First-principles data

| Compound | Symmetry | Method | Remark | Formation energy [eV/atom] |
|---|---|---|---|---|
| AgBaIrH₆ | F4̄3m | PET-MAD-S 1.6 (machine-learned potential) | - | -0.34 |
| Ca₂CuAuN | P4/mmm | BLYP | - | -0.82 |
| Pb₅SeTe₄ | R3̄m | optB86b-vdW | doubtful: it includes the strain energy of another functional's geometry | -0.43 |
| TiNiRu₅ | P4/mmm | hybrid DFT (HSE06) | - | 0.27 |
| CsK₂I₃ | P3̄m1 | hybrid DFT (HSE06) | - | -1.71 |
| Mg4Zn3Ga | P4/mmm | MS-B86bl | doubtful: it includes the strain energy of another functional's geometry | -0.10 |
| NiSe₆Br₂ | P1̄ | DFT (r2SCAN) | doubtful: it includes the strain energy of another functional's geometry | -0.19 |
| TiP₂S₆ | R3 | rVV10 | - | -0.68 |